[DFT-r2SCAN] (1 1 -1)-oriented CuGaTeS surface in Cc: surface energy γ = 0.42 J/m²